MeCp-precovered Rh(111) (1.9 ligands/nm²) with adsorbed CH3CH2I, slab cell with a surface area of 1.57 nm² by rev-vdW-DF2 -> net Bader charge on the adsorbate 0.13 e, work function change on adsorption -0.23 eV, highest harmonic wavenumber of the adsorbate 3034 cm-1
H2O adsorbed on the Ir(111) surface with 1.9 preadsorbed Cp ligands per nm², slab cell with a surface area of 1.61 nm² by rev-vdW-DF2 (remark: the layer rearranges into a lower form than its reference) -> net Bader charge on the adsorbate 0.02 e, work function change on adsorption -0.07 eV, highest harmonic wavenumber of the adsorbate 3541 cm-1